Calculations on epsilon-InSe with MACE-MPA-0+D3(BJ) (machine-learned potential) yield a G$_{H}$ of 14.31 GPa, a modulus of elasticity (Hill average) of 36.39 GPa, a c$_{11}$ of 65.65 GPa, a c$_{12}$ of 25.80 GPa, a c$_{13}$ of 9.37 GPa and a c$_{33}$ of 35.57 GPa.